DFT results

* protolytic ligand substitution of RhCl3(g) with (CH3)3CNH2(g) that produces Rh((CH3)3CNH)Cl2(g) and releases HCl(g): ωB97M-V//ωB97X-D3(BJ) Eckart-barrier tunneling enhancement factor at the highest saddle point of the singlet route at 100 °C 1, Eckart-barrier tunneling enhancement factor at the highest saddle point of the singlet route at 200 °C 1, Eckart-barrier tunneling enhancement factor at the highest saddle point of the singlet route at 300 °C 1, Eckart-barrier tunneling enhancement factor at the highest saddle point of the singlet route at 400 °C 1